First-principles data

| crystal | symmetry | system | theory | remark | result |
|---|---|---|---|---|---|
| monoclinic Ga3InN4 | Pm | - | GFN1-xTB (tight binding) | - | volume 13.9 Å³ per atom |
| MoSe2 | - | sheet | HSE06@PBE | - | calculated band gap 1.93 eV |
| trigonal zinc silicon nitride | P3m1 | - | WC | - | electron effective mass 0.23 electron masses |
| tetragonal Al5Mg2 | I4/mmm | +2.4% uniaxial deformation along [110] | PBEsol | - | density of states within about 0.2 eV of the Fermi level 0.390 states/eV per atom; energy relative to the unstrained cell 2.497 meV/atom; uniaxial stress, positive in tension 2.262 GPa |
| hexagonal MoN2Zr | P-6m2 | ε_biax = +0.5% in the (0001) plane | vdW-DF-cx | - | lowest optical phonon at the zone centre (negative if imaginary) 132.5 cm⁻¹ |
| monoclinic BiIn2Sb | P21/m | ε_biax = +2.4% in the (001) plane | PBE | doubtful | energy relative to the unstrained cell 4.386 meV/atom |
| NiAs-type nickel(II) telluride | P63/mmc | - | rSCAN | - | density of states within about 0.2 eV of the Fermi level 0.606 states/eV per atom; mean Fermi velocity 4.905 10⁵ m/s |
| LiGaO2 | Cmmm | - | PBEsol | - | lowest optical phonon at the zone centre (negative if imaginary) 66.80 cm⁻¹ |
| orthorhombic Ag2S4SrZr | Cmm2 | - | PBE | without LO-TO splitting | highest zone-center phonon 341 cm⁻¹ |
| RbBr2F | P4/mmm | - | PBEsol | - | density 3.744 g/cm³; mean distance to the nearest neighbour 2.503 Å; lattice constant a 4.024 Å; lattice constant c 7.237 Å; mean distance from the F site to its 2 nearest neighbours 2.435 Å |
| monoclinic PdSi4Ti2Zr | Pm | ε_biax = +1.5% in the (010) plane | PET-OMat-S (machine-learned potential) | - | volume 15.9 Å³ per atom |
| monoclinic Au2LiPt | P2/m | - | PBEsol | - | density of states within about 0.4 eV of the Fermi level 0.373 states/eV per atom |